Computed values

crystal & space group & theory & density of states within about 0.4 eV of the Fermi level [states/eV per atom] & spin polarisation near the Fermi level [%] & largest spin moment on one atom [μB] \\
\hline
Co6PdPt3Ni4 & P1 & DFT-HSE06 & 0.287 & -26.85 & 2.281 \\